## Ti3SnN [Pm-3m]
r2SCAN results
width of the hyperbolic range of photon energy: 0.00 eV
chroma C*: 12
lightness L*: 79.3
redness a*: -2
yellowness b*: 12
least plasma energy over polarisations: 3.53 eV

## Ti₄CN₃ [R3̄m]
r2SCAN results
width of the hyperbolic range of photon energy: 0.00 eV
chroma C*: 13
lightness L*: 61
redness a*: 13
yellowness b*: 3
least plasma energy over polarisations: 5.56 eV